First-principles data

| formula | case | theory | remark | segregation energy from a substitutional site in bulk Cu (negative if bound) [eV] |
|---|---|---|---|---|
| Cr at the Cu/TaN coincidence phase boundary, (111) plane of Cu against the Ta-terminated (0001) plane of WC-type TaN | solute occupying the most open Cu site, one per 0.66 nm², surface cells matched 4:3, rotated by 30°, TaN strained -0.6% and -0.6% | r²SCAN | not checked against measurements; an idealized interface, with no sites tried inside the TaN | -0.13 |
| P at the Σ27 (115)[1-10] symmetric tilt grain boundary in fcc Cu | substituting for Cu 0.7 Å from the boundary plane, one solute atom per 1.00 nm² | r²SCAN | this method missed its lab check | -0.27 |